DFT results

the reaction CH2C(CH)O* + O* → CH2C(C)O* + OH* on Ru(0001); rev-vdW-DF2 (remark: this method missed its lab check); activation energy relative to the separately adsorbed reactants 1.52 eV
reaction step from MoO2Br2* and SiH3* to MoO2Br* and SiH3Br* on the Mo(111) facet; rev-vdW-DF2 (remark: this method missed its lab check; only an estimate, as no saddle converged); activation energy relative to the separately adsorbed reactants 2.22 eV